amorphous SiO2 with 4.1 OH/nm², reaction [C2H3O2]* + Ru(C6H6)(chd) → [C2H3O2]Ru(C6H6)* + chd (Ru(C6H6)(chd) = (benzene)(1,3-cyclohexadiene)ruthenium) at a full inhibitor layer of acetic acid (bound by AcOH + OH* → C2H3O2* + H2O; 3.4 per nm²), lateral cell area: 1.45 nm²; r²SCAN+rVV10 (remark: not checked against measurements; from a constrained structure, not a true saddle; one patch of a glass that a learned potential made; the products lie above the transition state; the slab has a lower form); E_TS relative to the separated reactants 2.34 eV